Calculated properties

PBEsol on HSE06 geometries gives Mg on Si's site in 3C-SiC (space group F-43m) (3C polytype, charge +1, spin 3/2, about Td symmetry, nucleus: Si with 4 C at 1.88 to 1.89 Å, 3.42 Å from the atom with the most spin, mean of 12 alike) (remark: the isotropic part lacks core polarization) a ²⁹Si a_iso of 1.36 MHz and an axial spin-dipolar term b of the ²⁹Si A-tensor (A∥ = a_iso + 2b) of -0.08 MHz.